Computed values

compound & symmetry & system & theory & remark & energy relative to the C2/m structure [meV/atom] \\
\hline
CoRh & Pm-3m & - & vdW-DF-cx & doubtful: it includes the strain energy of another functional's geometry & 140.8 \\
stishovite (silica) & P42/mnm & - & DFT-PBEsol & - & -49.74 \\
SbS2 & C2/m & started as C2 & rev-vdW-DF2 & - & 0.71 \\
CuYS2 & Pnma & - & DFT-r2SCAN & - & 1.54 \\
SbSe2 & C2/m & started as C2 & HSE06+D3(BJ) & doubtful: it includes the strain energy of another functional's geometry & -0.22 \\
Al3S4 & Fd-3m & - & DFT-HSE06 & doubtful: it includes the strain energy of another functional's geometry & -25.01 \\
diamond (carbon) & - & - & DFT-PBEsol & - & -216.8 \\
AsS2 & P63/mmc & - & LDA (VWN) & doubtful: it includes the strain energy of another functional's geometry & 310.0 \\